Computed values

| Compound | Symmetry | System | Theory | Result |
|---|---|---|---|---|
| LuYC2Br2 | #8 | - | hybrid DFT (HSE06) | HSE06 band gap 0.00 eV |
| RbKWO4 | #63 | - | DFT (r2SCAN) | mass density 4.31 g cm⁻³; formation energy ΔE_cp relative to the most competing phases 14 meV/atom; cohesive energy (E_coh) 5.34 eV/atom |
| LaGeI | #164 | - | DFT (LDA) | ΔH_f -1.15 eV/atom |
| Cs3Sn2Sb2Br | #108 | - | r2SCAN+rVV10 | calculated smallest direct gap 1.39 eV |
| LiHf2Rh3 | #164 | - | DFT (PBEsol) | mass density 12.05 g cm⁻³; Fermi-level density of states 0.30 per eV per atom |
| LiPo | P-6m2 | - | r2SCAN+rVV10 | mass density 6.50 g cm⁻³; cohesive energy (E_coh) 2.67 eV/atom; Fermi-level density of states 0.364 per eV per atom |
| CsKLa2O4 | Pm | - | DFT (r2SCAN) | net spin moment 0.00 Bohr magnetons per atom |
| LiCaAcN2 | #156 | - | r2SCAN+rVV10 | max. k_t² 24.3 %; largest e_33 over all crystal orientations 2.75 C m⁻²; hydrostatic piezoelectric coefficient d_h 1.2 pC/N; minimum principal piezoelectric strain coefficient for a field along the polar axis -14.1 pC/N; highest piezoelectric coupling k² for thickness-shear vibration 90.9 % |
| SrCaAs2O7 | #5 | - | r2SCAN+rVV10 | ΔH_f -2.30 eV/atom |
| Ti3Ni16Ru4P6 | Cm | - | DFT (r2SCAN) | net spin moment 0.00 Bohr magnetons per atom |
| Zn(SeCN)2 | #19 | - | DFT (r2SCAN) | low-frequency dielectric constant 4.4 |
| ThCoAl | #12 | - | DFT (PBEsol) | smallest principal value of the plasma frequency tensor 2.59 eV; maximum plasma frequency over all directions 3.39 eV; rms electron velocity at the Fermi level 3.78 10⁵ m/s; ρ × λ 22.1 10⁻¹⁶ Ω m²; minimum ρλ over the transport axes 18.3 10⁻¹⁶ Ω m²; worst-axis ρλ product 28.5 10⁻¹⁶ Ω m² |
| RhAuZn2 | #123 | - | linear response in r2SCAN | electron-phonon coupling constant λ 0.16 |
| Pb4ZnO5 | I-4 | - | DFT (r2SCAN) | calculated smallest direct gap 0.60 eV |
| KInTe2 | #140 | gap: own, wavelength: 589, thickness: 500 | r2SCAN+rVV10 with independent particles and r2SCAN+rVV10's gap, at long wavelengths | long-wavelength refractive index (IPA) 2.76; long-wavelength birefringence in the independent-particle approximation 0.321 |
| LiAlF4 | #152 | - | DFT (r2SCAN) | ε_∞ 1.71 |